TiNb2N3 in C2/m, No. 12, (001)-plane biaxial strain: -1.2% by r2SCAN+D3(BJ) → D(E) averaged from about 0.4 eV below to about 0.4 eV above EF 0.414 states/eV per atom
TaSn4S9Se in P3m1 by r2SCAN → D(E) averaged from about 0.4 eV below to about 0.4 eV above EF 0.149 states/eV per atom
VNbO4 in P21, No. 4 by LDA → D(E) averaged from about 0.4 eV below to about 0.4 eV above EF 0.505 states/eV per atom, degree of spin polarisation around EF 74.85 %, max. atomic spin moment ms 1.656 Bohr magnetons
rhenium ditelluride in Pa-3, No. 205 by PBE (remark: doubtful) → D(E) averaged from about 0.4 eV below to about 0.4 eV above EF 1.016 states/eV per atom